{"formula": "B2 TiRu", "sg": "Pm-3m", "case": "Pb substituting for Ru, 6.25% Pb", "xc": "MS-PBEl", "density of states within about 0.4 eV of the Fermi level [states/eV per atom]": 0.382}